hydroxylated (101) surface of α-cristobalite SiO₂, 4.9 OH nm⁻², all single silanols, reaction O-Cu(dmap)* + N2H4 → O-Cu(NHNH2)* + Hdmap (co-reactant's ligand exchange; following O-H* + Cu(dmap)2 → O-Cu(dmap)* + Hdmap; the grafted Cu is bonded to one O and one OH of the surface; dmap = 1-dimethylamino-2-propoxo), cell cross-section 1.63 nm² parallel to the surface | HSE06-D3(BJ)//r2SCAN+rVV10 (remark: r2SCAN+rVV10 missed its lab check on barriers; a lower path may exist; the reference surface relaxed to a lower form) | surface reaction barrier from the adsorbed reactant, E_act 1.24 eV | ETS − E(separated reactants) 0.33 eV | Ea,rev (from adsorbed products) 0.26 eV | ΔE‡_overall, largest rise from any state to a subsequent one, desorption step included 1.99 eV